[r2SCAN+rVV10] monoclinic Bi2 Ca2 Rh1 in C2/m, #12: absorptive part ε_2 of the interband dielectric function averaged from 800 to 2500 nm = 21
[r²SCAN] orthorhombic Ir6 Ni1 V1 in Fmmm, #69: absorptive part ε_2 of the interband dielectric function averaged from 800 to 2500 nm = 95
[r²SCAN] trigonal Ca2 Pd6 Sn1 in P-3m1, #164: absorptive part ε_2 of the interband dielectric function averaged from 800 to 2500 nm = 33
[r²SCAN] tetragonal Co9 Nb2 W1 in P4/mmm, #123: absorptive part ε_2 of the interband dielectric function averaged from 800 to 2500 nm = 32